First-principles data

compound	system	method	remark	H–F distance between the reacting atoms in the transition state [Å]	W–O distance between the reacting atoms in the transition state [Å]	smallest of 3 reacting O–H interatomic distances at the saddle point [Å]	d(O–H)_TS, longest of 3 reacting pairs [Å]	W–F distance between the reacting atoms in the transition state [Å]
a-SiO2 with a surface OH coverage of 4.1 per nm²	reaction O-H* + WF6 → O-WF5* + HF at a full inhibitor layer of bis(dimethylamino)dimethylsilane (bound by SiMe2(NMe2)2 + H* → SiC4H12N* + C2H7N; 2.1 per nm²), 1.45 nm² cell	r²SCAN+rVV10	one patch of a glass that a learned potential made; the slab has a lower form	1.19	1.98	1.01	1.54	2.14